Simulation summary

PBEsol run on RuAl (space group Pm-3m), pure shear stress on the (123) plane in the [11-1] direction (remark: the same calculation in r2SCAN missed its lab check; in r2SCAN an instability sets in before the peak) finished: ideal shear strength (first peak of the true stress) = 20.0 GPa
RPBE run on AlN (space group P63mc), wurtzite structure, under a constant hydrostatic tension of 2 GPa, in shear on (0001) along [1-100], other stresses relaxed, stress and strain counted from the hydrostatic state (remark: not checked against measurements) finished: ideal shear strength (first peak of the true stress) = 19.9 GPa, engineering shear strain at the peak stress = 29.9 %
HSE06 on r2SCAN geometries run on GaN (space group P63mc), wurtzite phase, under pure shear stress on the (10-10) plane in the [0001] direction (remark: the same calculation in r2SCAN missed its lab check; in r2SCAN an instability sets in before the peak) finished: ideal shear strength (estimated at r2SCAN's peak strain) = 29.6 GPa
RPBE run on Ru (space group P63/mmc), (0001)[1-100] shear at a constant hydrostatic pressure of 8 GPa, other stress components relaxed, stress and strain relative to the hydrostatic state (remark: not checked against measurements) finished: ideal shear strength (first peak of the true stress) = 17.3 GPa, engineering shear strain at the peak stress = 12.2 %
RPBE run on GaAs (space group F-43m), under a constant hydrostatic tension of 2 GPa, in shear on (111) along [11-2], other stresses relaxed, stress and strain counted from the hydrostatic state (remark: not checked against measurements; another distortion may set in much earlier) finished: ideal shear strength (first peak of the true stress) = 5.41 GPa, engineering shear strain at the peak stress = 35 %
r²SCAN run on C (space group Fd-3m), pure shear stress on the (110) plane in the [001] direction (remark: this method missed its lab check) finished: ideal shear strength (first peak of the true stress) = 89.3 GPa, ratio of the ideal strength to the shear modulus = 0.151
PBEsol run on Si (space group Fd-3m), in shear on (111) along [1-10], other stresses relaxed (remark: the same calculation in r2SCAN missed its lab check) finished: ideal shear strength (first peak of the true stress) = 7.64 GPa
RPBE run on Al3Sc (space group Pm-3m), L12 structure, in shear on (111) along [11-2], other stresses relaxed (remark: the same calculation in r2SCAN missed its lab check) finished: ideal shear strength (first peak of the true stress) = 5.93 GPa
RPBE run on NiAl (space group Pm-3m), pure shear stress on the (112) plane in the [-1-11] direction (remark: the same calculation in r2SCAN missed its lab check) finished: ideal shear strength (first peak of the true stress) = 7.34 GPa
HSE06 on r2SCAN geometries run on HfO2 (space group P21/c), baddeleyite-type, a < b < c setting, β = 100°, relaxed (pure) shear on the (101)[010] slip system (remark: the same calculation in r2SCAN missed its lab check) finished: ideal shear strength (estimated at r2SCAN's peak strain) = 12.1 GPa
RPBE run on SrTiO3 (space group Pm-3m), cubic perovskite, (110)[001] shear, remaining stress components relaxed (remark: the same calculation in r2SCAN missed its lab check; in r2SCAN the structure is unstable, or nearly so, even before it's strained; another distortion may set in much earlier; earlier instabilities weren't tested) finished: ideal shear strength (first peak of the true stress) = 33.3 GPa
r²SCAN run on W (space group Im-3m), in shear on (112) along [11-1], other stresses relaxed (remark: this method missed its lab check; in r2SCAN an instability sets in before the peak) finished: ideal shear strength (first peak of the true stress) = 28.3 GPa, ratio of the ideal strength to the shear modulus = 0.163
PBEsol run on MgO (space group Fm-3m), in shear on (001) along [100], other stresses relaxed (remark: the same calculation in r2SCAN missed its lab check) finished: ideal shear strength (first peak of the true stress) = 27.2 GPa
RPBE run on InP (space group F-43m), in shear on (110) along [001], other stresses relaxed (remark: the same calculation in r2SCAN missed its lab check) finished: ideal shear strength (first peak of the true stress) = 9.81 GPa